wurtzite GaN, $\mathrm{F_{N}}$-$\mathrm{P_{N}}$, charge +1, spin 1/2, about C1 symmetry, nucleus: Ga with 3 N at 1.94 Å and 1 P at 2.25 Å, 3.6 Å from the atom with the most spin; DD-PBE0 on HSE06 geometries (remark: this charge is never the stable one; the isotropic part lacks core polarization); gallium-69 contact hyperfine constant 43.2 MHz; anisotropic part (A∥ − a$_{iso}$)/2 of the ⁶⁹Ga hyperfine interaction 2.71 MHz
β-Ga2O3 (space group C2/m), Be on Ga's site next to F on O's site, charge +1, spin 1/2, on the Ga site with 4 O at a mean 1.84 Å and the O site with 3 Ga at a mean 1.91 Å, about C1 symmetry, nucleus: Ga with 4 O at 1.83 to 1.87 Å, 3.25 Å from the atom with the most spin; PBEsol on HSE06 geometries (remark: the isotropic part lacks core polarization); gallium-69 contact hyperfine constant -27.8 MHz; anisotropic part (A∥ − a$_{iso}$)/2 of the ⁶⁹Ga hyperfine interaction 0.83 MHz
zinc blende GaAs, $\mathrm{Si_{Ga}}$-$\mathrm{Vac_{As}}$, charge +1, spin 1/2, about Cs symmetry, nucleus: Ga with 4 As at 2.44 to 2.49 Å, 4.04 Å from the atom with the most spin, mean of 2 alike; PBEsol on HSE06 geometries (remark: this charge is never the stable one; the isotropic part lacks core polarization); gallium-69 contact hyperfine constant 81.7 MHz; anisotropic part (A∥ − a$_{iso}$)/2 of the ⁶⁹Ga hyperfine interaction 7.28 MHz